DFT results

compound & symmetry & case & method & result \\
\hline
cubic ZnSe & F$\bar{4}$3m & Cu interstitial at the Se-core 30° Shockley partial dislocation, Burgers vector 1/6⟨112⟩, line along ⟨110⟩, glide plane (111), lowest core structure found, one defect per 16.0 Å of line & r2SCAN & distance from Cu to its nearest atom (in the bulk, charge +1) 2.49 Å; Löwdin charge of Cu (in the bulk, charge +1) 0.60 e \\
cubic ZnS & F$\bar{4}$3m & Cu_Zn substitutional defect at a 30° Shockley partial with Zn core, Burgers vector 1/6⟨112⟩, line along ⟨110⟩, glide plane (111), core structure: glide set, unreconstructed, one defect per 15.2 Å of line & r2SCAN & distance from Cu to its nearest atom (at the core, charge -1) 2.21 Å; Löwdin charge of Cu (at the core, charge -1) 0.61 e; distance of its best site from the core's centre (charge -1) 0.2 Å; excess Voronoi volume of its best site in the clean core (charge -1) 14.1 % \\